| crystal | symmetry | theory | result | observed |
|---|---|---|---|---|
| Cu2YSb2O4Se2 | I4/mmm | r²SCAN+rVV10 | Fermi-level density of states 0.18 per eV per atom | - |
| C13H17BrCl2N2OPtS | P-1 | r²SCAN+rVV10 | formation energy per atom -0.17 eV/atom | - |
| AmCrBa2O6 | Fm-3m | r²SCAN+U | mean net atomic charge of Ba from Bader analysis 1.58 e; mean net atomic charge of Cr from Bader analysis 1.88 e; mean net atomic charge of Am from Bader analysis 2.39 e; mean net atomic charge of O from Bader analysis -1.24 e | - |
| CeNaCsF6 | P-31c | r2SCAN | V/N 22.3 Å³ per atom | - |
| Zn2TiWO6 | R3 | r²SCAN+U shifted to the HSE06 gap | refractive index in the long-wavelength limit 2.53; ε_inf 6.39; refractive index n (λ = 589 nm) 2.17; double refraction at long wavelengths 0.040; refractive-index anisotropy at 589 nm 0.363; direct-transition absorption onset at α = 1 × 10⁴ cm⁻¹ 1.27 eV | - |
| PtRb2Cs2O4 | C2/m | r2SCAN | Rb quadrupolar coupling constant CQ (absolute value) 25.5 MHz; highest-frequency Rb NQR line 14.1 MHz; principal EFG component Vzz at the O site 9.89 ×10²¹ V/m²; quadrupole asymmetry parameter for oxygen 0.25; O quadrupolar coupling constant CQ (absolute value) 6.12 MHz; highest-frequency O NQR line 1.81 MHz | - |
| Sn3Mg4Ba2Sb | P-4m2 | r2SCAN | Ba 5d PDOS at EF (states/eV/Ba atom) 0.095; Sn 5s PDOS at EF (states/eV/Sn atom) 0.012; Sn 5p PDOS at EF (states/eV/Sn atom) 0.38; Sb 5s PDOS at EF (states/eV/Sb atom) 0.044; Sb 5p PDOS at EF (states/eV/Sb atom) 0.24 | - |
| Cs2PuO4H2 | P-1 | r2SCAN | size of the spin moment per plutonium atom with spin-orbit interaction included 3.38 μ_B; net spin moment with SOC 3.85 μB per formula unit | - |
| InPt2Ti2 | P42/mnm | r2SCAN | imaginary part of the interband dielectric function at 3 eV 15; imaginary part of the interband dielectric function at 5 eV 10 | - |
| Hf3Ir2In3 | P-62m | r2SCAN | Bader volume averaged over Hf sites 14.1 Å³; Bader volume averaged over Ir sites 23.9 Å³; Bader volume averaged over In sites 22.5 Å³ | - |
| TeBr2 (tellurium dibromide) | P1 | r²SCAN+rVV10 | E above hull 33 meV/atom; cohesion energy 2.13 eV/atom; mass density 4.81 g/cm³; formation energy per atom including spin-orbit coupling -0.300 eV/atom | TeBr2 (phase not stated): density = 5.24 g/cm³ |
| melilite-type ZnBa2Ge2OS6 | - | r2SCAN | occupation n_5p per Ba atom 6.0; barycentre of the filled part of the Ba 5p band referenced to the valence band edge Ev -11.32 eV; occupation n_3d per Zn atom 10; barycentre of the filled part of the Zn 3d band referenced to the valence band edge Ev -5.59 eV; occupation n_4s per Ge atom 1.0; barycentre of the filled part of the Ge 4s band referenced to the valence band edge Ev -9.27 eV | - |
| MgYGe | I4/mmm | r2SCAN | imaginary part of the interband dielectric function at 3 eV 11; imaginary part of the interband dielectric function at 5 eV 8.7 | - |
| Ce2GdRu2 | C2/c | r2SCAN | ρλ product along the least favorable axis 49.9 ×10⁻¹⁶ Ω m² | - |
| Na2GeO3 (sodium germanate) | Cmc21 | r2SCAN | electronic band gap at the r2SCAN level without SOC 3.78 eV | - |
| Zr5CAs3 | P63/mcm | r2SCAN | mean net atomic charge of Zr from Bader analysis 1.41 e; mean net atomic charge of C from Bader analysis -1.96 e; mean net atomic charge of As from Bader analysis -1.70 e | - |
| Bi2MoTi4 | I4/mcm | r2SCAN | relative change in magnetic moment per unit volumetric strain, (dM/M)/(dV/V) 1.12; bulk modulus −V(∂P/∂V) 79.7 GPa | - |
| Sn3CuLa | Cmmm | r2SCAN | formation energy per atom -0.47 eV/atom | - |
| AuSc3N | R-3c | r2SCAN | mean net atomic charge of Sc from Bader analysis 1.61 e; mean net atomic charge of Au from Bader analysis -2.81 e; mean net atomic charge of N from Bader analysis -2.01 e | - |
| CuCa2F6 | Cmce | r²SCAN+U | Cu quadrupolar coupling constant CQ (absolute value) 86.6 MHz; highest-frequency Cu NQR line 43.3 MHz | - |
| AgAsOS | P21 | r2SCAN | Pugh's ratio B/G 2.82; vl 2.61 km/s; transverse sound velocity 1.28 km/s; average speed of sound 1.44 km/s; T_Debye 156 K; κL,min 0.38 W/m-K | - |
| Sr2YOsO6 | P21/c | r2SCAN | G 72.8 GPa; modulus of elasticity 189 GPa; Poisson's ratio σ 0.29; mass density 6.63 g/cm³; bulk modulus −V(∂P/∂V) 153 GPa; A^U 0.37 | - |
| Ni3MgSi2 | P63/mmc | r2SCAN | CIELAB lightness L* 77; colour parameter a* 1; CIELAB b* 3; C* 3 | - |
| SrAu2Ge2 | I4/mmm | r2SCAN | occupation n_5d per Au atom 9.7; Au 5d-band center vs. EF (occupied states) -4.99 eV; occupation n_4s per Ge atom 1.6; Ge 4s-band center vs. EF (occupied states) -8.77 eV; occupation n_4p per Ge atom 3.3; Ge 4p-band center vs. EF (occupied states) -3.38 eV | - |